{"compound": "InSc₂N₃", "space_group": "I4/mmm", "system": "+1.5% uniaxial strain along [110]", "method": "HSEsol", "calculated bandgap energy [eV]": 1.6}
{"compound": "ordered SnS₁.₅Se₀.₅", "space_group": "P3m1", "method": "TASK", "calculated bandgap energy [eV]": 1.3}
{"compound": "BeMgO₂", "space_group": "P3m1", "system": "+1.5% uniaxial strain along [1-100], other dimensions held", "method": "GW (G₀W₀@PBE)", "calculated bandgap energy [eV]": 6.9}
{"compound": "thallium bismuth sulfide", "space_group": "R3̄m", "method": "PW91", "calculated bandgap energy [eV]": 0.5, "measured": "band gap 0.4 eV"}
{"compound": "ordered GaTe₀.₂₅Se₀.₇₅", "space_group": "P3m1", "method": "PBE+D3(BJ)", "calculated bandgap energy [eV]": 0.4}
{"compound": "ordered RbCaCl₂.₅Br₀.₅", "space_group": "Cmmm", "system": "on the lattice of Cs2Ca2Cl5Br", "method": "PBE0@PBE", "calculated bandgap energy [eV]": 6.7}
{"compound": "MgSO4", "space_group": "Pnma", "method": "HSE06@PBE", "calculated bandgap energy [eV]": 7.8}
{"compound": "tetragonal rutile tin dioxide", "system": "+1% biaxial strain in the (001) plane", "method": "HSE06@PBE", "calculated bandgap energy [eV]": 2.3, "measured": "unstrained SnO2 (rutile, P42/mnm): band gap 3.7 eV"}